According to DFT-r2SCAN, single-layer PbS with the SnS-type structure (relaxed from a polar start) (remark: not checked against measurements; it has no polar well) has a theoretical energy band gap of 2.12 eV. At the DFT-r2SCAN level, polar orthorhombic Hf0.5Zr0.5O2 (space group 29) with cation-site Ba at 6.25% and compensating O vacancies on 3.12% of the O sublattice (Hf15Zr15Ba2O62 SQS supercell, one configuration, matched to the polar phase's (111) plane at +2% biaxial strain, own lowest-energy orientation) (remark: not checked against measurements; the best-oriented polar phase is strongly distorted) shows a theoretical energy band gap (counting any defect levels) of 4.20 eV.